Simulation summary

polar orthorhombic (Pca21) HfO2 with La on 6.25% of the cation sites and compensating vacancies on 1.56% of the O sites, (111) film at +3% biaxial strain, one quasi-random Hf30La2O63 cell, lowest unconstrained path found for polarization reversal in 32 formula units | r²SCAN+rVV10 (remark: not checked against measurements; its saddle is one of uniform reversal) | switching barrier E_b: 36.8 meV per formula unit
polar orthorhombic (Pca21) HfO2 with uncompensated vacancies on 1.56% of the O sites, (001) film at 0% biaxial strain, Hf32O63 cell, uniform polarization reversal with the polar and spacer layers swapping roles | r²SCAN+rVV10 (remark: not checked against measurements) | switching barrier E_b: 86.5 meV per formula unit | energy of the switched state referenced to the as-built state, dopants staying on the same sites: 8.3 meV per formula unit | switched charge density along c divided by two (P_s): 54.5 μC cm⁻²
polar Pca2₁ HfO₂ with cation-site fractions of 6.25% Y and 6.25% Ta, (001) film at +2% biaxial strain, one quasi-random Hf28Y2Ta2O64 cell, uniform polarization reversal with the polar and spacer layers swapping roles | r²SCAN+rVV10 (remark: not checked against measurements; the path passes a structure below both polar states) | switching barrier E_b: 13.7 meV per formula unit
polar orthorhombic (Pca21) Hf0.75Zr0.25O2 with Si on 3.12% of the cation sites, stress-free, one quasi-random Hf23Zr8SiO64 cell, uniform polarization reversal with the polar and spacer layers swapping roles | HSE06 on r²SCAN+rVV10 geometries (remark: not checked against measurements; may be too low, as this method's own top may lie elsewhere; another path to the same state is lower) | switching barrier E_b: 26.6 meV per formula unit
wurtzite GaN with 12.5% Be and 12.5% Sn on the cation sublattice, stress-free, one quasi-random Ga36Be6Sn6N48 cell, lowest unconstrained path found for polarization reversal in 48 formula units | LDA (remark: not checked against measurements) | switching barrier E_b: 110.9 meV per formula unit
Sr-substituted polar orthorhombic Hf₀.₅Zr₀.₅O₂ with Sr on 6.25% of cation sites and 3.12% of the O sites vacant to compensate it, (001) film at -2% biaxial strain, one quasi-random Hf15Zr15Sr2O62 cell, uniform polarization reversal with oxygen crossing the cation planes, through Pbcm | HSE06 on r²SCAN+rVV10 geometries (remark: not checked against measurements) | switching barrier E_b: 137.7 meV per formula unit
Ti-alloyed polar Pca2₁ Hf₀.₅Zr₀.₅O₂ with Ti on 12.5% of cation sites, (111) film at -2% biaxial strain, one quasi-random Hf14Zr14Ti4O64 cell, lowest unconstrained path found for polarization reversal in 32 formula units | LDA (remark: not checked against measurements) | switching barrier E_b: 19.3 meV per formula unit
polar orthorhombic (Pca21) HfO2 with N on 3.12% of the anion sites and compensating vacancies on 1.56% of the O sites, (001) film at 0% biaxial strain, Hf32O61N2 cell, uniform polarization reversal through the tetragonal structure | r²SCAN+rVV10 (remark: not checked against measurements) | switching barrier E_b: 74.6 meV per formula unit | energy of the switched state referenced to the as-built state, dopants staying on the same sites: 14.9 meV per formula unit | switched charge density along c divided by two (P_s): 50.0 μC cm⁻²
wurtzite AlN with 12.5% B and 12.5% Gd on the cation sublattice, stress-free, one quasi-random Al36B6Gd6N48 cell, uniform polarization reversal through the layered hexagonal structure | r²SCAN+rVV10 (remark: not checked against measurements) | switching barrier E_b: 291.7 meV per formula unit | energy of the switched state referenced to the as-built state, dopants staying on the same sites: -21.3 meV per formula unit
wz-Al₀.₆₇Sc₀.₃₃N alloyed with As at an anion fraction of 4.17%, stress-free, one quasi-random Al32Sc16N46As2 cell, lowest unconstrained path found for polarization reversal in 48 formula units | PBEsol (remark: not checked against measurements) | switching barrier E_b: 64.0 meV per formula unit
wurtzite GaN with 8.33% Ca and 8.33% Zr on the cation sublattice, (0001) film at -2% biaxial strain, one quasi-random Ga40Ca4Zr4N48 cell, uniform polarization reversal through the layered hexagonal structure | HSE06 on r²SCAN+rVV10 geometries (remark: not checked against measurements) | switching barrier E_b: 524.3 meV per formula unit
wurtzite AlN with 4.17% Li and 8.33% Hf on the cation sublattice, stress-free, one quasi-random Al42Hf4Li2N48 cell, lowest unconstrained path found for polarization reversal in 48 formula units | r2SCAN (remark: not checked against measurements) | switching barrier E_b: 68.7 meV per formula unit